DFT results

Formula & Symmetry & Functional & Result \\
\hline
Bi$_2$NiPd & P-3m1 & r²SCAN & maximum ρλ over the transport axes 12.6 ×10⁻¹⁶ Ω m² \\
LaMg$_6$Y$_2$ & P6/mmm & r²SCAN & maximum ρλ over the transport axes 23.5 ×10⁻¹⁶ Ω m² \\
CoMoP$_2$Sr & I-4m2 & r²SCAN & maximum ρλ over the transport axes 57.0 ×10⁻¹⁶ Ω m² \\
Ge$_3$Mo$_{12}$Pt & Pmmm & r²SCAN & maximum ρλ over the transport axes 26.0 ×10⁻¹⁶ Ω m² \\
Zr4RuCu & Cmmm & r²SCAN & maximum ρλ over the transport axes 20.6 ×10⁻¹⁶ Ω m² \\
In$_2$SnSr$_8$ & Immm & r²SCAN & maximum ρλ over the transport axes 127 ×10⁻¹⁶ Ω m²; transport spin polarisation 33 % \\
Al$_3$NbNi$_{12}$ & P4/mmm & r²SCAN & maximum ρλ over the transport axes 51.0 ×10⁻¹⁶ Ω m²; transport spin polarisation 9 % \\
YbCmS$_3$ & Cmcm & r²SCAN & maximum ρλ over the transport axes 262 ×10⁻¹⁶ Ω m²; transport spin polarisation -10 % \\
HfNi$_3$Zn$_9$ & C2/m & r²SCAN & maximum ρλ over the transport axes 18.8 ×10⁻¹⁶ Ω m² \\
MgPt2Zn2Ga2 & R-3m & r²SCAN & maximum ρλ over the transport axes 40.9 ×10⁻¹⁶ Ω m² \\
Ga$_4$Pt$_2$Sr$_3$ & C2/m & r²SCAN & maximum ρλ over the transport axes 47.4 ×10⁻¹⁶ Ω m² \\
AuPd$_9$Sc$_2$ & P4/mmm & r²SCAN & maximum ρλ over the transport axes 18.2 ×10⁻¹⁶ Ω m² \\
AlPd$_2$Y & R-3m & r²SCAN & maximum ρλ over the transport axes 17.6 ×10⁻¹⁶ Ω m² \\
InGa4Sn2 & C2/c & r²SCAN & maximum ρλ over the transport axes 57.5 ×10⁻¹⁶ Ω m² \\
NbPtRh$_2$ & P4/mmm & r²SCAN & maximum ρλ over the transport axes 10.9 ×10⁻¹⁶ Ω m² \\
C$_3$Ge$_3$Ta$_2$Ti$_4$ & C2/c & r²SCAN & maximum ρλ over the transport axes 18.1 ×10⁻¹⁶ Ω m² \\